Calculated properties

When Y<sub>Hf</sub> in ferroelectric orthorhombic HfO<sub>2</sub> (net spin 1 μB at charge 0 and 0 μB at charge -1) is calculated with DD-r2SCAN (remark: the same atoms are lower as another defect; such values missed their lab check), the effective phonon energy (charge 0, along the 0/-1 configuration coordinate) is 26 meV, the relaxation energy (charge -1, from the geometry of charge 0) is 1.36 eV, the Huang Rhys factor (charge -1, from the geometry of charge 0) is 41, the effective phonon energy (charge -1, along the 0/-1 configuration coordinate) is 28 meV and the emission width at 0 K (electron capture at charge 0) is 0.55 eV.